DFT results

Calculations on interstitial F (1.7 Å into the amorphous SiO2 from the electrode's outer plane; nearest its centre are F at 0.0 Å, Mo at 2.1 Å and Mo at 2.1 Å) in a stack of Mo(110)–amorphous SiO2–Mo(110) junction with O added at an areal density of 1.8 nm⁻² with PBEsol on r2SCAN geometries (remark: atoms' shifts narrowly missed their lab check; one small model of the interface; the stack has a lower, rebuilt form) yield an initial-state Mo 3d binding-energy shift caused by the defect (one atom 3.3 Å from the defect's centre) of 0.00 eV, an initial-state Si 2p binding-energy shift caused by the defect (one atom 3.3 Å from the defect's centre) of -0.03 eV, an initial-state O 1s binding-energy shift caused by the defect (mean over 2 atoms 3.4 Å from the defect's centre) of -0.05 eV, an initial-state Mo 3d binding-energy shift caused by the defect (one atom 3.5 Å from the defect's centre) of 0.01 eV, an initial-state O 1s binding-energy shift caused by the defect (one atom 3.7 Å from the defect's centre) of -0.03 eV and an initial-state Si 2p binding-energy shift caused by the defect (mean over 2 atoms 3.8 Å from the defect's centre) of -0.01 eV.